At the DFT-HSE06 level, Pb_Hf in m-HfO2 (spin state with total moment 1 μB for defect charge +1 and 0 μB for defect charge 0) (remark: the host also self-traps holes; such energies were too low in their lab check) shows a vertical photoionization energy (hole release from charge +1) of 1.42 eV.
According to PBE0-D3(BJ)/SMD//B3LYP-D4, the breaking of the silicon-silicon bond in Si(SiH3)F2-SiH3 (a molecular model of silicon) by the H2F3⁻ ion in water (3 additional explicit water molecules, 1 M etchant, associative mechanism) (remark: this method missed its lab check; no saddle was found, so a constrained structure stands in for it) has a Gibbs energy of the first transition state relative to the separated reactants (Si-F forms and H transfer, 25 °C) of 32.9 kJ/mol and a Gibbs energy of the second transition state relative to the separated reactants (Si-Si breaks, 25 °C) of 72.1 kJ/mol.
At the DFT-PBEsol level, a random distribution of zirconium vacancies in ZrAl (No. 63) (6.2 defects per 100 lattice sites, i.e. 12% of the Zr sublattice) (remark: many defects may have changed form on relaxing) shows a density of states at the Fermi level of 0.79 states/(eV atom).
According to r²SCAN+rVV10, the reaction FC6H4NH2 → C6H5FN* + H* (by N-H scission, opening one of the surface's Si-O bonds) on methylated amorphous SiO2 with 2.8 × 10¹⁴ Si-CH3/cm² and 1.4 × 10¹⁴ OH/cm² (SiOCH model) (supercell area of 1.45 nm²) (remark: one patch of a glass that a learned potential made; the slab may have a lower form) has a Bader charge of the reacting Si atom at the transition state of 3.32 e, a Bader charge of the reacting O atom at the transition state of -1.56 e, a Bader charge of the reacting N atom at the transition state of -1.49 e and a Bader charge of the reacting H atom at the transition state of 0.61 e.
At the HSE06 on r²SCAN geometries level, an In atom (neighbours O at 2.01, 2.11, 2.11, 2.14 and 2.24 Å; nearest metal Zn at 3.17 Å; 2.41 Å from the defect) at interstitial H (charge +1; as a hydroxyl; nearest metals In at 2.4 Å, Ga at 2.5 Å, Ga at 2.6 Å, Ga at 2.8 Å and Ga at 3.0 Å) in amorphous In-Ga-Zn-O (In:Ga:Zn = 1:4:1) (remark: such values missed their lab check, which had only other elements; a learned potential made the glass) shows a quadrupole coupling C_Q of ¹¹⁵In of -135 MHz and a field-gradient asymmetry η of 0.17.
At the rev-vdW-DF2 level, the surface reaction CH3C_ads → CH3_ads + C_ads over Ni(111) (remark: this method missed its lab check) shows an activation barrier from the adsorbed reactant of 1.95 eV.
According to rev-vdW-DF2//r²SCAN+rVV10, the reaction Hf(OtBu)4 → Hf(OtBu)3* + OtBu* (Hf(OtBu)4 = tetrakis(tert-butoxo)hafnium) at a full inhibitor layer of acetylacetone (enol) (bound by Hacac → C5H7O2* + ½ H2; 2.7 per nm²) on bare Cu(111) (1.48 nm² cell) (remark: not checked against measurements; an unconfirmed saddle; the inhibitors move aside, over an unknown barrier) has a transition-state energy (relative to the separated reactants) of 1.41 eV, an activation barrier (from the adsorbed state) of 1.93 eV and a shift of the transition-state energy by the inhibitor (inhibited less uninhibited surface, each at its best site) of 1.76 eV.
According to DD-PBE0, O interstitial in amorphous In-Ga-O (In:Ga = 1:1) (site hosting a peroxide anion at net defect charge 0, cation–O distances 1.90 Å (Ga), 2.18 and 2.53 Å (both In) for one atom, 2.13 and 2.43 Å (both In) for the other) (remark: a learned potential made the glass; not checked against measurements, and a related check on crystals missed; a single hole may be bound too weakly; one site in one model) has a transition level below conduction band (0/-1) of 1.12 eV, a transition level below conduction band (-1/-2) of 1.55 eV, a transition level above valence band (0/-1) of 2.38 eV and a transition level above valence band (-1/-2) of 1.95 eV.
According to a mean-field microkinetic model on RPBE//rev-vdW-DF2 (worse than guessing on published processes), thermal ALD of Mo3Si on Si-terminated Mo3Si(110) from Mo(PF3)6, then SiH4, then H2 (doses: 10 Pa for 2 s then 100 Pa for 10 s then 100 Pa for 10 s, with 5 s purges) (remark: this model missed its lab check; no growth of Mo3Si; that may be false, as this functional puts deposition too far uphill) has a net Mo growth per cycle (100 °C) of 0.00 atoms/nm², a net Si growth per cycle (100 °C) of 0.00 atoms/nm², a net Mo growth per cycle (200 °C) of 0.00 atoms/nm², a net Si growth per cycle (200 °C) of 0.00 atoms/nm², a net Mo growth per cycle (300 °C) of 0.00 atoms/nm² and a net Si growth per cycle (300 °C) of 0.00 atoms/nm².
According to B3LYP-D4/C-PCM, the first transition state in the aqueous oxidation of the Ge-H bond of Ge(GeH3)2F-H (a cluster model of germanium) by H2O2 (3 further explicit waters, etchant at 1 mol/L, multistep oxidation; at this point: Ge-O forms and 2 H transfers) has a Ge-H distance (bond to the leaving group) of 1.542 Å, a magnitude of the imaginary frequency of 445 cm-1, a Ge-O distance (forming bond) of 2.057 Å and an angle between the forming bond and the bond to the leaving group of 88 degrees.
According to DFT-r2SCAN, an O_As-Si_Ga pair in zinc-blende GaAs (charge 0, atom: Ga with 1 O at 1.97 Å and 3 As at 2.43 to 2.58 Å, 2.0 Å from the defect) has a Bader charge of Ga (ground state) of 0.93 e and a change in the Bader charge of Ga (from the perfect crystal) of 0.26 e.
At the DFT-r2SCAN level, an In atom (neighbours O at 2.09, 2.12, 2.22 and 2.32 Å; H at 2.13 Å; nearest metal Zn at 3.00 Å; 2.13 Å from the defect) with the most spin in its sphere at an O vacancy holding one H (charge 0; as H on metal; the missing O was bonded to 1 In and 2 Ga; nearest metals Ga at 1.7 Å, In at 2.3 Å, Ga at 2.5 Å, Ga at 3.5 Å and Zn at 3.6 Å) in low-density a-InGaZnO4 model with ρ = 5.53 g·cm⁻³ (remark: not checked against measurements; a learned potential made the glass; it may ionize in a larger cell; this method's Ga and In couplings were 30 to 70% too small in two measured radicals; the isotropic part lacks core polarization; this form is never the stable one in HSE06) shows an isotropic ¹¹⁵In hyperfine coupling of 3419 MHz, a principal ¹¹⁵In hyperfine value (smallest in size) of 3353 MHz, a principal ¹¹⁵In hyperfine value (middle in size) of 3357 MHz and a principal ¹¹⁵In hyperfine value (largest in size) of 3546 MHz.